Computed values

GAM predicts that HgZn2Te3 (Imm2) has an elastic Debye temperature θD of 174.2 K.